Computed values

Formula, Space group, Case, Theory, Remark, Result, observed
InGa3Se3S, P3m1, -, SevenNet-l3i5+D3(BJ) (machine-learned potential), without LO-TO splitting, highest-frequency Γ mode without LO–TO splitting 289 cm⁻¹, -
titanium(IV) telluride (TiTe2), -, freestanding sheet, r2SCAN+D3(BJ), -, work function φ 5.0 eV, -
Cd2HgZnTe4, P3m1, "P3m1 configuration, 40% heteroatomic pairs", DFT (r2SCAN), -, energy relative to the P3m1 ordering with 20% unlike pairs 0.982 meV per atom, -
CdZnS2, P3m1, -, DFT-PBEsol, -, a-axis lattice constant 3.940 Å; lattice constant c 6.534 Å; density 4.573 g/cc; mean NN distance 2.374 Å, -
tetragonal lithium indate, -, "ε_[001] = -1%, uniaxial", DFT (LDA), -, energy relative to the unstrained structure 0.308 meV per atom; longitudinal stress in uniaxial tension (+) or compression (−) -0.668 GPa, -
CaCdCo4O8, F-43m, at 10 GPa, DFT-PBE, doubtful, directional harmonic mean hole mass ⟨1/mh*⟩⁻¹ 5.451 m_0, -
RuNiAl2, P4/mmm, at 6 GPa, revPBE, -, electronic DOS in a window of about ±0.2 eV centered on the Fermi energy 0.353 states/eV per atom, -
HfSnO4, Cmmm, +3% equibiaxial strain in (001), DFT-PBE, -, ε(0) 20, -
SnGe, Cm, -, PET-OMAD-S (machine-learned potential), -, average volume per atom 29 Å3/atom, -
Hf4CN3, C2/m, +1.5% biaxial strain in the (001) plane, DFT-PBE, -, electronic DOS in a window of about ±0.2 eV centered on the Fermi energy 0.275 states/eV per atom; mean biaxial stress (tension positive) 7.840 GPa, -
Sc2AlGa3N6, Cm, -, DFT-PBE, -, me* 0.22 m_0, -
Pt3Se4Te2, P3m1, -, PBE+D3(BJ), -, a-axis lattice constant 3.875 Å; lattice constant c 14.61 Å; density 10.11 g/cc; mean NN distance 2.582 Å, -
Mo3ReS8, Pmm2, -0.8% equibiaxial strain in (010), r2SCAN+D3(BJ), -, calculated energy gap 0.0 eV, -
HgZn7SeTe7, Pm, "ε_[001] = -1%, uniaxial", HSE06@PBE, -, calculated smallest direct gap 1.353 eV, -
cubic strontium titanium trioxide, Pm-3m, +4.5% equibiaxial strain in (001), DFT-PBE, -, lowest zone-center optical phonon frequency (negative if imaginary) -298.9 cm⁻¹, -
14H-SiC, P3m1, -, MACE-MPA-0 (machine-learned potential), -, formation enthalpy -0.3 eV/atom, "SiC (phase not stated): formation enthalpy = -65.3 kJ/mol (298 K, marked uncertain)"